According to PBE, a sheet of Bi2S3 (on the lattice of Bi2Se3) has an EA of 5.71 eV.
At the PBEsol level, a 2D sheet of Mo3S5Te (remark: doubtful) shows an EA of 3.66 eV.
At the PBEsol+D3 level, a sheet of In2SeS (+4% uniaxial strain in its plane, at right angles to a shortest lattice vector) shows an EA of 4.52 eV.
At the PBE level, a 2D sheet of AgInI2 (-1.6% uniaxial strain along a shortest lattice vector) shows an EA of 3.44 eV.
According to PBEsol+SOC, a 2D sheet of VReS2Se2 (remark: doubtful) has an EA of 4.75 eV.
According to PBE, a 2D sheet of WSe2 has an EA of 3.55 eV.
According to HSEsol, a sheet of Pb3GeSSe2Te (remark: doubtful) has an EA of 3.47 eV.
According to PBE, a sheet of GeBi2Te4 (on the lattice of MnBi2Te4) has an EA of 4.00 eV.
At the HSE06 level, a 2D sheet of ordered Mg0.5Cd0.5Cl2 shows an EA of 3.49 eV.
At the LDA level, a 2D sheet of CrGeTe3 (+2.4% biaxial strain in its plane) shows an EA of 4.90 eV.
At the HSE06@PBE level, a 2D sheet of InTe shows an EA of 3.86 eV.
According to HSE06@PBE, a sheet of WMoSe4 has an EA of 3.28 eV.
At the LDA level, a 2D sheet of BiSbTe3 (+1% biaxial strain in its plane) shows an EA of 4.72 eV.
At the WC level, a 2D sheet of SnO shows an EA of 2.44 eV.
According to HSE06@PBE, a 2D sheet of PtZrSSe3 (remark: doubtful) has an EA of 4.60 eV.
According to HSE06@PBE, a 2D sheet of ordered W0.5Mo0.5S2 has an EA of 3.58 eV.